DFT results

Task: estimate the r2SCAN result for Ba6Hf5TiO18 (barium hafnium titanium oxide) (space group C2/m).
Answer: G-modulus 110 GPa and Young's modulus 272 GPa

Q: What does r2SCAN give for Hf2Fe3Co (space group P63/mmc)?
A: The incompressibility is 155 GPa.

Q: What does r2SCAN+rVV10 give for LuSbPo3 (space group Pnma)?
A: The E_form is -0.6 eV per atom.

Experiment gives Gd2O3 (cubic, Ia-3) a band gap of 5.4 eV.
Task: estimate the r2SCAN result for Gd2O3 (gadolinium oxide) (space group Pnma).
Answer: theoretical bandgap 2.7 eV

Q: What does r2SCAN give for Fe6SiB2 (space group Immm)?
A: The width of the spectral range with hyperbolic behavior is 0.00 eV, the chroma √(a*² + b*²) is 2, the L* is 79, the a* value is 1, the CIELAB b* is 2 and the minimum plasma energy over polarizations is 3.13 eV.

Q: What does linear response in r2SCAN give for Ti2BN (space group Cmcm)?
A: The λ is 0.37.

Task: estimate the r2SCAN result for ordered Rb0.5K0.5CaWReO8 (space group P2).
Answer: E_form -2.4 eV per atom

Task: estimate the DD-r2SCANH result for MgCo2O4 (space group Fd-3m).
Answer: theoretical bandgap 4.4 eV

Q: What does r2SCAN give for Nb6Si5 (space group Ibam)?
A: The magnetic moment per atom is 0.0 Bohr magnetons per atom.

Task: estimate the a learned potential result for KW2SbO8 (space group P-1) (pair: K Sb).
Answer: lowest energy to swap two atoms with a machine-learned force field (MLFF-optimized cells, not reoptimized by DFT) -0.08 eV

Experiment gives Cu3V2O8 (mcbirneyite, P-1) a density of 4.5 g/cm³ (calculated from X-ray cell).
Q: What does r2SCAN+U give for pseudolyonsite (Cu3V2O8)?
A: The theoretical density is 4.68 g/cm^3 and the energy relative to competing phases is -3 meV/atom.

Task: estimate the r2SCAN+U result for SrCu2O3 (strontium copper oxide) (space group Cmmm) (remark: without scattering by spins).
Answer: κ_L along a at room temperature (BTE, r2SCAN+U) 12.71 W/m-K, r2SCAN+U phonon thermal conductivity in the b direction at room temperature from the Boltzmann transport equation 8.59 W/m-K, κ_L along c at room temperature (r2SCAN+U, phonon BTE) 4.62 W/m-K, phonon thermal conductivity κ_ph in the direction where it is highest, from the Boltzmann equation with r2SCAN+U at room temperature 12.71 W/m-K and orientation-averaged κ_ph at room temperature with all elements monoisotopic (Boltzmann transport, r2SCAN with a Hubbard U correction) 8.70 W/m-K

As measured, SnO2 (P42/mnm) has a thermal conductivity of 30.4 W/(m K) (328 K).
Task: estimate the Boltzmann equation in r2SCAN result for rutile SnO2 (space group P42/mnm) (temperature: 300).
Answer: r²SCAN-calculated mean κ_ph at room temperature 46.1 W/m-K, minimum principal component of κ_ph(300 K) from the BTE at the r²SCAN level 39.25 W/m-K, κ_L,max/κ_L,min at room temperature (r2SCAN, BTE) 1.53, average phonon linewidth-to-frequency ratio at room temperature from the Boltzmann transport equation with r2SCAN 0.70 % and ratio of coherence conductivity κ_c to total lattice thermal conductivity κ_L at room temperature (BTE with the r2SCAN functional) 0.00 %

Task: estimate the r2SCAN result for a (001)-oriented surface of Cu3Ge15O26 (space group P1).
Answer: surface energy γ 0.2 J/m²

Task: estimate the r2SCAN result for NbMoN (niobium molybdenum nitride) (space group P4/nmm).
Answer: magnetic moment per atom 0.0 Bohr magnetons per atom

Task: estimate the r2SCAN result for a (001)-oriented surface of Ca2BiTaO6 (calcium bismuth tantalum oxide) (space group P21).
Answer: surface energy γ 0.8 J/m²